Task: estimate the r2SCAN-D4//ωB97X-D3(BJ) result for the gas-phase reaction MoOF4 + Si(NH2)4 → Mo(NHSi(NH2)3)(OH)F4 (second reactant: a molecular model of an amino group; surface modeled: silicon nitride) (remark: not checked against measurements; another of the model's groups binds in the highest saddle, which may lie too low; part of the path wasn't followed, so the barrier may be higher).
Answer: ΔH‡(298 K) relative to separated reactants on the singlet surface 62.7 kJ/mol

Task: estimate the DD-RSH-CAM result for a substitutional vanadium impurity at the Sn site in rutile SnO₂ (remark: less sure for a partly filled d or f shell; the host's gap may be too wide; this method missed its lab check).
Answer: (+/0) defect level above the top of the valence band 1.27 eV, (+/0) defect level below the bottom of the conduction band 2.88 eV, (0/-) defect level above the top of the valence band 2.99 eV and (0/-) defect level below the bottom of the conduction band 1.15 eV

Task: estimate the r2SCAN result for Ta [Im-3m] (in tension along [111], other stresses relaxed) (remark: the structure may change to another form before the highest stress; past the first instability in r2SCAN).
Answer: volumetric strain at a tensile strain of 22.5% 7.9 %, volumetric strain at a tensile strain of 25% 9.0 %, volumetric strain at a tensile strain of 27.5% 10.2 %, volumetric strain at a tensile strain of 30% 11.4 %, volumetric strain at a tensile strain of 32.5% 12.6 % and volumetric strain at a tensile strain of 35% 13.5 %

Task: estimate the DD-r2SCAN result for B(C)–V(C) in 4H-SiC (lowest-energy configuration for each charge state) (remark: not checked against measurements).
Answer: (0/-) defect level above the top of the valence band 2.25 eV, pressure coefficient of the (0/-1) charge transition level with respect to the valence band edge -4 meV/GPa and d(EC − ET)/dp, 0/-1 level 7 meV/GPa

Q: What does PBEsol give for diffusion of the Si vacancy along the (114)[1-10] symmetric tilt grain boundary in C11b MoSi2 (remark: not checked against measurements)?
A: The energy of the defect at the boundary minus that of the same defect in bulk MoSi₂ is -2.55 eV.

Q: What does PBE0-D3(BJ)//ωB97X-D3(BJ) give for the gas-phase ion-pair formation e⁻ + GeCl2(OMe2) → GeCl2⁻ + Me2O⁺ + e⁻ (remark: not checked against measurements)?
A: The thermochemical reaction threshold ΔE(0 K) is 8.76 eV.

Task: estimate the ωB97M-V//PBE0-D3(BJ) result for the gas-phase reaction Bi(iBu)Cl2 → BiCl2 + iBu (remark: not checked against measurements).
Answer: bond-breaking enthalpy at 298 K 203.1 kJ/mol, ΔG (298 K, 1 bar) 148 kJ/mol, ΔG (500 K, 1 bar) 107 kJ/mol and ΔG (700 K, 1 bar) 67 kJ/mol

Q: What does r2SCAN give for an In atom (bonded to 6 O; 3.20 Å from the defect) at interstitial H (charge +1; as a hydroxyl; nearest metals In at 2.6 Å, Ga at 2.6 Å, In at 2.7 Å, Ga at 2.7 Å and Ga at 3.0 Å) in amorphous oxide with a metal composition of In:Ga:Zn = 2:2:1 (remark: not checked against measurements; a learned potential made the glass; without the cell's charged background, about 0.2 eV higher per unit of positive charge; with the core hole its sign may differ)?
A: The initial-state chemical shift of the In 1s binding energy from its mean in the defect-free film is 0.16 eV and the In 1s BE shift (initial state only, same atom, defective minus pristine) is 0.21 eV.